Calculated properties

At the PBEsol level, an Ag-on-Ru substitution in intermetallic MoRu4Al3 (I4/mmm, no. 139) (1 of 16 replaced) (remark: doubtful) shows a substitution energy of 1.20 eV.